Simulation summary

Compound  System  Theory  Remark  La–O distance for the scissile bond (attacked to departing atom) [Å]  d(La–N) between the attacked atom and the N from the molecule [Å]  Distance d(N–H) between the molecule's N and the H being transferred [Å]  O···H distance (leaving atom to transferred atom) [Å]
amorphous-phase La2Si2O7  reaction La-O + NH3 → La-NH2 + H-O of one molecule with one La-O bond, at one 2.16 Å bond picked for a low transition state and for a low product, with the attacked La bonded to 6 O, and the leaving O to 3 La at angles of 127° and 138° to the bond, in the product  r2SCAN+rVV10  a learned potential made the glass; other bonds change too; the attacked bond doesn't fully break  2.36  2.47  2.83  0.98